Computed values

Within r2SCAN, Sc2TiRu3 (P4/mmm, no. 123) is found to have a Sc-3d N(EF) per eV per Sc atom of 0.37, a Ti-3d N(EF) per eV per Ti atom of 0.50 and a Ru-4d N(EF) per eV per Ru atom of 0.46.